- amorphous ZrO2, S on O's site, mean over sites: HSE (remark: this method failed its lab check; a learned potential made the glass) transition level above valence band (+2/0) 2.62 eV, transition level below conduction band (+2/0) 2.59 eV
- a-Al₄₀O₆₀, iodine at the oxygen position, average over sites: HSE (remark: this method failed its lab check; a learned potential made the glass; the carrier often lies away from the defect) transition level above valence band (+1/0) 5.13 eV, transition level below conduction band (+1/0) 0.34 eV, transition level above valence band (0/-1) 4.35 eV, transition level below conduction band (0/-1) 1.11 eV, transition level above valence band (+1/-1) 4.74 eV, transition level below conduction band (+1/-1) 0.72 eV
- amorphous TiO2, interstitial Na, mean over sites: HSE (remark: this method failed its lab check; a learned potential made the glass; the carrier often lies away from the defect) transition level above valence band (+1/0) 3.55 eV, transition level below conduction band (+1/0) 0.69 eV
- a-Si₃₆.₃₆N₁₈.₁₈O₄₅.₄₅, hydrogen at the nitrogen position, average over sites: r²SCAN (remark: the same calculation in HSE06 failed its lab check in oxides; a learned potential made the glass) transition level above valence band (+2/+1) 1.36 eV, transition level above valence band (+1/0) 1.03 eV, transition level above valence band (0/-1) 3.53 eV, transition level above valence band (+2/0) 1.19 eV
- a-La₂₀Al₂₀O₆₀, iron at the aluminum position, average over sites: HSE (remark: this method failed its lab check; a learned potential made the glass) transition level above valence band (+1/0) 0.86 eV, transition level below conduction band (+1/0) 4.41 eV, transition level above valence band (0/-1) 3.25 eV, transition level below conduction band (0/-1) 2.02 eV, transition level above valence band (-1/-2) 4.79 eV, transition level below conduction band (-1/-2) 0.48 eV
- amorphous InGaZnO4, Nb on In's site, mean over sites: HSE (remark: this method failed its lab check; a learned potential made the glass; only 2 of 6 sites gave a value) transition level above valence band (+2/0) 3.05 eV, transition level below conduction band (+2/0) -0.32 eV
- a-Al₂₅Hf₁₂.₅O₆₂.₅, zirconium at the hafnium position, average over sites: HSE (remark: this method failed its lab check; a learned potential made the glass; the carrier often lies away from the defect) transition level above valence band (+1/0) 0.79 eV, transition level below conduction band (+1/0) 4.94 eV
- a-Ta₂₈.₅₇O₇₁.₄₃, cadmium at the tantalum position, average over sites: r²SCAN (remark: the same calculation in HSE06 failed its lab check; a learned potential made the glass) transition level above valence band (-1/-2) 1.60 eV, transition level above valence band (-2/-3) 0.86 eV, transition level above valence band (-1/-3) 1.23 eV
- a-Al₅₀N₅₀, carbon at the nitrogen position, average over sites: HSE (remark: this method failed its lab check in oxides; a learned potential made the glass) transition level above valence band (+2/+1) 0.71 eV, transition level below conduction band (+2/+1) 2.81 eV, transition level above valence band (+1/0) 1.43 eV, transition level below conduction band (+1/0) 2.08 eV, transition level above valence band (0/-1) 1.41 eV, transition level below conduction band (0/-1) 2.11 eV
- a-Zr₁₈.₁₈Al₁₈.₁₈O₆₃.₆₄, arsenic at the aluminum position, average over sites: r²SCAN (remark: the same calculation in HSE06 failed its lab check; a learned potential made the glass) transition level above valence band (+2/+1) 2.16 eV, transition level above valence band (+1/0) 1.00 eV, transition level above valence band (0/-1) 3.74 eV, transition level above valence band (+2/0) 1.58 eV
- a-Si₄₀N₄₀O₂₀, tellurium at the silicon position, average over sites: r²SCAN (remark: the same calculation in HSE06 failed its lab check in oxides; a learned potential made the glass) transition level above valence band (+2/+1) -0.72 eV, transition level above valence band (+1/0) -0.15 eV, transition level above valence band (0/-1) 2.40 eV, transition level above valence band (+2/0) -0.44 eV
- a-Sn₃₃.₃₃O₆₆.₆₇, molybdenum at the tin position, average over sites: HSE (remark: this method failed its lab check; a learned potential made the glass) transition level above valence band (+2/+1) 2.20 eV, transition level below conduction band (+2/+1) 0.11 eV
- a-Zn₂₀Sn₂₀O₆₀, carbon at the oxygen position, average over sites: HSE (remark: this method failed its lab check; a learned potential made the glass; only 3 of 6 sites gave a value) transition level above valence band (+1/0) 2.52 eV, transition level below conduction band (+1/0) 0.03 eV
- amorphous SrTiO3, interstitial N, mean over sites: r²SCAN (remark: the same calculation in HSE06 failed its lab check; a learned potential made the glass) transition level above valence band (0/-3) 2.32 eV, transition level above valence band (+1/-3) 2.14 eV
- a-Si₄₂.₈₆N₅₇.₁₄, arsenic at the silicon position, average over sites: HSE (remark: this method failed its lab check in oxides; a learned potential made the glass) transition level above valence band (+1/0) 2.39 eV, transition level below conduction band (+1/0) 1.82 eV, transition level above valence band (0/-1) 1.82 eV, transition level below conduction band (0/-1) 2.39 eV, transition level above valence band (+1/-1) 2.11 eV, transition level below conduction band (+1/-1) 2.10 eV
- a-Si₃₃.₃₃O₆₆.₆₇, rhenium at the silicon position, average over sites: r²SCAN (remark: the same calculation in HSE06 failed its lab check; a learned potential made the glass) transition level above valence band (+2/+1) 0.52 eV, transition level above valence band (+1/0) 2.81 eV, transition level above valence band (0/-1) 4.60 eV